Calculated properties

Within PBEsol, CuZn5O6 (P3m1) (remark: doubtful) is found to have a magnetic moment of 0.0 μB per atom. RbNb2O5 (Cmmm, orthorhombic) (under biaxial strain of -1.5% in the (001) plane) was studied in PET-MAD-S 1.6 (machine-learned potential), where its energy relative to the unstrained cell equals 7.205 meV/atom and its mean in-plane stress, positive in tension equals -6.203 GPa.